DFT results

We ran rev-vdW-DF2 on CH3CH(CH3)OH_ads on molybdenum (110) and found that its minimum bond length from adsorbed-species oxygen to surface molybdenum is 2.35 angstrom, its C–C bond length in the adsorbate is 1.51 angstrom and its internal C-O bond length of the adsorbate is 1.50 angstrom.

When SiMe3(OMe) adsorbed on bare β-Mo2N(001) (coverage 0.69 per nm², intact) is calculated with vdW-DF2 (remark: the surface is metastable, as it has a lower form), the min. d(O–Mo), adsorbate O to surface Mo is 2.45 angstrom.